Simulation summary

DFT-LDA run on ordered Hf0.75Zr0.25Se1.25Te0.75 (P3m1), lattice fixed to that of Hf3TiSe5Te3 finished: density of states within about 0.4 eV of the Fermi level = 0.248 states/eV per atom
r²SCAN run on Ti2MoAl3 (P2/m) finished: density of states within about 0.4 eV of the Fermi level = 0.591 states/eV per atom
rVV10 run on ordered HfS1.25Te0.75 (Pm), [100] axis strained uniaxially by +0.8% finished: density of states within about 0.4 eV of the Fermi level = 0.169 states/eV per atom, energy relative to the unstrained cell = 0.493 meV/atom, uniaxial stress, positive in tension = 0.748 GPa
GGA-PBEsol run on SrTaP2O8 (C2/m) finished: density of states within about 0.4 eV of the Fermi level = 0.421 states/eV per atom
WC run on SrLaPd4As4 (Cmmm) finished: density of states within about 0.4 eV of the Fermi level = 0.371 states/eV per atom
HSE run on Sc4Co (P-1) finished: density of states within about 0.4 eV of the Fermi level = 0.783 states/eV per atom
DFT-LDA run on Ta3P5 (Cmcm) finished: density of states within about 0.4 eV of the Fermi level = 0.542 states/eV per atom
r²SCAN run on Sc3NbO (Pm-3m) finished: density of states within about 0.4 eV of the Fermi level = 1.044 states/eV per atom
r²SCAN run on Y6Zn4AlGa (C2/m) finished: density of states within about 0.4 eV of the Fermi level = 0.673 states/eV per atom
HSE run on Nb3ZnPt4 (I4/mmm) finished: density of states within about 0.4 eV of the Fermi level = 0.514 states/eV per atom, shear modulus (Hill average) = 105.6 GPa, Young's modulus (Hill average) = 276.2 GPa, highest zone-centre vibration of the computed cell = 243.5 cm⁻¹, energy of mixing from NbPt and ZnPt in the P4/mmm structure = 148.5 meV/atom, Poisson's ratio (Hill average) = 0.308
GGA-PBEsol run on SrAgF4 (I4/mcm), lattice fixed to that of CaAgF4 finished: density of states within about 0.4 eV of the Fermi level = 0.454 states/eV per atom
WC run on TaRuN2 (P321) finished: density of states within about 0.4 eV of the Fermi level = 0.567 states/eV per atom
GGA-PBEsol run on Pd3Au (R-3m) finished: density of states within about 0.4 eV of the Fermi level = 1.382 states/eV per atom, highest zone-centre vibration of the computed cell = 209.4 cm⁻¹
SG4 run on TaTiN2 (P321), lattice fixed to that of TaMoN2 finished: density of states within about 0.4 eV of the Fermi level = 0.402 states/eV per atom
WC run on Ni2PtAg3Bi6 (R-3), (0001) plane strained biaxially by -1% finished: density of states within about 0.4 eV of the Fermi level = 0.398 states/eV per atom
GGA-PBEsol run on Lu2ScS4 (Cm) finished: density of states within about 0.4 eV of the Fermi level = 0.260 states/eV per atom, shear modulus (Hill average) = 46.75 GPa, Young's modulus (Hill average) = 113.3 GPa, highest zone-centre vibration of the computed cell = 350.0 cm⁻¹, energy of mixing from Sc3S4 and Lu3S4 in the C2/m structure = 2.237 meV/atom, Poisson's ratio (Hill average) = 0.212